Calculated properties

The reaction Ru(C6H6)(chd) → Ru(chd)* + C6H6* (Ru(C6H6)(chd) = (benzene)(1,3-cyclohexadiene)ruthenium) at a full inhibitor layer of bis(dimethylamino)dimethylsilane (bound by SiMe2(NMe2)2 → SiC6H17N2* + ½ H2; 1.9 per nm²) on bare Ru(0001) surface (1.57 nm² supercell) was studied in r²SCAN+rVV10 (remark: not checked against measurements; the inhibitors move aside, over an unknown barrier), where its reaction energy (from the separated reactants to the adsorbed products) equals -0.83 eV.
Within r²SCAN+rVV10//rev-vdW-DF2, the B-transfer step from adsorbed BN(CH3)2 to the Mo(321) surface, BN(CH3)2* → N(CH3)2* + B* (remark: not checked against measurements) is found to have a reaction energy (each species adsorbed separately) of 0.02 eV.